Simulation summary

At the DFT (r2SCAN) level, the (100) monoclinic Y5CS5 surface (C2/m, No. 12) (thickness t = 17.2 Å) shows a mean distance to the nearest neighbour of 2.610 Å, a distance between the film's outermost nuclei of 15.81 Å and a shortest distance between two atoms of 2.384 Å.